| compound | space group | case | method | result |
|---|---|---|---|---|
| LiAlGeTe4 | I-4 | - | HSE06 | calculated band gap 1.4 eV |
| ScZr2C2N | P-3m1 | nonmagnetic calculation | r2SCAN | density 5.79 g/cm³; cohesive energy 7.14 eV/atom; states at Fermi level 0.089 per eV per atom |